Computed values

| Formula | Symmetry | Method | Remark | Result |
|---|---|---|---|---|
| triclinic AlHg4Tl2Br4Cl5 | P1 | HSEsol | - | heat of formation -0.93 eV/atom |
| orthorhombic PtHo2 | Pnma | r2SCAN meta-GGA | 4f moments left out | net magnetic moment μ 0.00 μB per atom |
| orthorhombic Ni2H | Pnnm | r2SCAN, from the optical spectrum | - | plasma frequency ωp of the free electrons 5.24 eV |
| orthorhombic Si3P3H | Pnma | r2SCAN meta-GGA | - | calculated density 2.00 g/cm^3; energy relative to competing phases 35 meV per atom; cohesive energy per atom 3.91 eV/atom |